DFT results

The reaction O-H* + Al(iBu)3 → O-Al(iBu)2* + isobutane (first ligand exchange) on α-cristobalite SiO2(101) with 4.9 single silanols per nm² (1.63 nm² cell) was studied in r2SCAN+rVV10, where its ZPE correction to the activation energy relative to the adsorbed state equals -0.10 eV, its ZPE(TS) − ZPE(separated reactants) equals -0.08 eV, its ZPE correction to E_ads (before reaction) equals 0.02 eV and its zero-point vibrational energy (ZPVE) correction to the energy of reaction, from separated reactants to separated products equals 0.06 eV.